{"formula": "V3Co", "sg": "Pm-3n", "case": "Sb substituting for Co, 1 in 8", "xc": "AM05", "density of states within about 0.4 eV of the Fermi level [states/eV per atom]": 1.153}
{"formula": "monoclinic Y3Ga2Ge2", "sg": "C2/m", "xc": "r²SCAN", "density of states within about 0.4 eV of the Fermi level [states/eV per atom]": 0.506, "shear modulus (Hill average) [GPa]": 50.07, "Young's modulus (Hill average) [GPa]": 124.4, "Poisson's ratio (Hill average)": 0.242, "longitudinal speed of sound in a polycrystal [km/s]": 4.989, "transverse speed of sound in a polycrystal [km/s]": 2.910}
{"formula": "tetragonal BaCu6As2", "sg": "P4/mmm", "case": "Ge at the As position, 1 in 8", "xc": "vdW-DF2", "density of states within about 0.4 eV of the Fermi level [states/eV per atom]": 0.300}
{"formula": "Nb4Ru5Ni", "sg": "C2/m", "case": "(100) surface, 13.4 Å film", "xc": "r²SCAN", "computed band gap [eV]": 0.00}
{"formula": "monoclinic Y2TaNbN4O2", "sg": "C2", "xc": "MACE-MPA-0+D3(BJ) (machine-learned potential)", "transverse speed of sound in a polycrystal [km/s]": 3.436, "elastic Debye temperature [K]": 492.0}
{"formula": "Fe5Ni3Ir3Ga", "sg": "C2", "xc": "GGA-PBEsol", "density [g/cm³]": 12.82, "mean distance to the nearest neighbour [Å]": 2.519, "lattice constant a [Å]": 12.55, "lattice constant b [Å]": 5.163, "lattice constant c [Å]": 4.405, "β of the conventional cell [°]": 91.08}
{"formula": "trigonal Ti3GaCN", "sg": "P-3m1", "case": "neutral Ti vacancy defect (next to 3 N), 48-atom cell, from the pure elements", "xc": "MS0", "remark": "doubtful: it includes the strain energy of another functional's geometry", "defect formation energy [eV]": 3.02}
{"formula": "monoclinic Sc2Mn2Ga2C(010)", "sg": "C2/m", "case": "4.9 Å film", "xc": "HSE", "work function [eV]": 3.57}
{"formula": "rhombohedral Co4Se3S5", "sg": "R3", "xc": "SevenNet-0 (machine-learned potential)", "bulk modulus [GPa]": 108}
{"formula": "Mn2Ge", "sg": "P63/mmc", "xc": "TM", "density of states within about 0.4 eV of the Fermi level [states/eV per atom]": 0.793, "spin polarisation near the Fermi level [%]": -12.43, "largest spin moment on one atom [μB]": 2.516}
{"formula": "tetragonal LaPdGaN", "sg": "P4/nmm", "case": "neutral Ga-on-Pd antisite, 32-atom cell, from the pure elements", "xc": "TM", "remark": "doubtful: it includes the strain energy of another functional's geometry", "defect formation energy [eV]": 0.41}
{"formula": "PtSi2", "sg": "Pnnm", "xc": "r²SCAN", "volume [Å³ per atom]": 16.0}
{"formula": "Mg2YGa4", "sg": "C2/c", "xc": "PET-OMat-S (machine-learned potential)", "lowest optical phonon at the zone centre (negative if imaginary) [cm⁻¹]": 53.22}
{"formula": "Cu3Au-type Pt3Sn", "case": "Li at the Sn position, 1 in 8", "xc": "LDA", "density of states within about 0.4 eV of the Fermi level [states/eV per atom]": 0.454}
{"formula": "tetragonal LaCoSb2", "sg": "P4/nmm", "xc": "PBEsol+DMFT", "largest lasting moment of a d shell in the paramagnet [μB]": 0.696, "largest instantaneous moment of a d shell [μB]": 1.512, "mass enhancement of the quasiparticles": 2.174}
{"formula": "rhombohedral Sc4RhZnGa2", "sg": "R-3m", "case": "neutral Ga-on-Rh antisite, 32-atom cell, from the pure elements", "xc": "SevenNet-0 (machine-learned potential)", "defect formation energy [eV]": 0.70}